Calculated properties

Formula  Space group  System  Functional  Remark  Result
InGa2Sn  P4/nmm  -  DFT (r2SCAN)  doubtful  density of states within about 0.4 eV of the Fermi energy 0.499 states/eV per atom
Ca3Sc2HfAs6  C2/m  -  DFT (PBEsol)  -  density of states within about 0.4 eV of the Fermi energy 0.435 states/eV per atom; Voigt–Reuss–Hill shear modulus 33.26 GPa; E$_{Hill}$ 86.07 GPa; Poisson's ratio from the Hill-averaged bulk and shear moduli 0.294; longitudinal acoustic velocity (polycrystalline average) 4.688 km s⁻¹; isotropic aggregate V$_{S}$ 2.533 km s⁻¹
monoclinic ordered Hf$_{0.25}$Ti$_{0.75}$N  C2/m  Mo-on-Ti substitution (site 2 of 3), 1-in-18 replacement  r²SCAN+D3(BJ)-ATM  -  density of states within about 0.4 eV of the Fermi energy 0.388 states/eV per atom
trigonal InBP$_{2}$  P3m1  Fe-on-In substitution (site 1 of 2), 1-in-8 replacement  WC  -  density of states within about 0.4 eV of the Fermi energy 0.227 states/eV per atom
cubic CoPtZn$_{2}$  Fm$\bar{3}$m  Cu-on-Zn substitution, 1-in-16 replacement  vdW-DF2  -  density of states within about 0.4 eV of the Fermi energy 0.672 states/eV per atom
tetragonal Y$_{2}$Sc$_{4}$Sn$_{3}$O$_{2}$  I4/mmm  -  hybrid DFT (HSE06)  -  density of states within about 0.4 eV of the Fermi energy 0.432 states/eV per atom
Zr3CoSi3  C2/m  Mo substituting for Zr (7-fold site), 1 in 18  hybrid DFT (HSE06)  -  density of states within about 0.4 eV of the Fermi energy 0.375 states/eV per atom
orthorhombic HfRhAs  Pnma  neutral interstitial B, 24-atom simulation cell  DFT (PBEsol)  -  density of states within about 0.4 eV of the Fermi energy 0.375 states/eV per atom
La2Pd2Bi  P4/mbm  neutral Bi-on-La antisite, 30-atom cell  DFT (PBEsol)  -  density of states within about 0.4 eV of the Fermi energy 0.574 states/eV per atom
monoclinic TaW$_{2}$S$_{6}$  Cm  N-on-S substitution (site 1 of 6), 1-in-30 replacement  HSE12  doubtful: the average over energy may be far from the value at the Fermi level itself, and can even change the other way  density of states within about 0.4 eV of the Fermi energy 0.174 states/eV per atom
ζ′-Au$_{5}$Sn  -  In-on-Sn substitution, 1-in-4 replacement  HSE12s  -  density of states within about 0.4 eV of the Fermi energy 0.234 states/eV per atom
monoclinic Ag$_{7}$Al  C2/m  neutral Ag monovacancy (next to 10 Ag and 2 Al), 32-atom simulation cell  DFT (r2SCAN)  -  density of states within about 0.4 eV of the Fermi energy 0.283 states/eV per atom
NbFe2  Fd-3m  -  BEEF-vdW  -  density of states within about 0.4 eV of the Fermi energy 1.367 states/eV per atom; spin polarization near E$_{F}$ -4.34 %; maximum spin magnetic moment on a single atom 1.657 μB
rhombohedral Ba$_{3}$MgLa$_{3}$Se$_{8}$  R$\bar{3}$m  neutral Ba monovacancy, 30-atom simulation cell  hybrid DFT (HSE06)  -  density of states within about 0.4 eV of the Fermi energy 0.000 states/eV per atom
rhombohedral Ti$_{2}$AlN  R3m  Nb-on-Ti substitution (site 2 of 2), 1-in-14 replacement  vdW-DF-cx  -  density of states within about 0.4 eV of the Fermi energy 0.429 states/eV per atom
alpha-SnO  P4/nmm  Tl substituting for Sn, 5% Tl  r²SCAN+rVV10  -  density of states within about 0.4 eV of the Fermi energy 0.071 states/eV per atom